1. RuCoGaSi [#216], neutral Ga-on-Si antisite, 32 atoms/cell: GGA-PBEsol DOS near EF (about ±0.4 eV) 0.410 states/eV per atom
2. WCo [#194], Al at the Co position, on 1 of 18 sublattice sites: GGA-PBEsol substitutional energy -0.1 eV
3. TaMoSi2C4 [#156], Ga at the Mo position, on 1 of 4 sublattice sites: HSEsol (remark: doubtful: the cell isn't fully relaxed) DOS near EF (about ±0.4 eV) 0.255 states/eV per atom
4. ScTlTe2 [#166], Sb at the Te position, on 1 of 14 sublattice sites: HSE06 hybrid DFT computed largest eigenvalue gap in the neighborhood of the Fermi level 0.364 eV, computed energy separation between the highest filled and lowest empty states 0.000 eV
5. NbCo4Cu [#216], neutral Cu vacancy, 24 atoms/cell: r²SCAN+rVV10 (remark: doubtful) total spin magnetic moment of the cell 21.62 μB
6. W2Mo7Pt3 [#6], neutral Mo vacancy (site 3 of 4), 24 atoms/cell: GGA-PBEsol average outward relaxation of the first-neighbor shell around the defect -0.027 Å, maximum host-atom displacement 0.117 Å
7. ordered Hf0.4Zr0.6Se0.8Te1.2 [#8], atomically thin sheet, 1-layer: r²SCAN+D3(BJ) WF 4.9 eV
8. TiS2, atomically thin sheet: MS2 DOS near EF (about ±0.4 eV) 0.121 states/eV per atom